Simulation summary

## diffusion of O along a Σ9 (114)[1$\bar{1}$0] symmetrical tilt grain boundary in body-centred cubic Mo
RPBE results
remark: the same calculation in r2SCAN missed its lab check; the path in the bulk is nearly flat, and its top is unsure
activation energy difference relative to bulk diffusion, along the easiest direction: 0.70 eV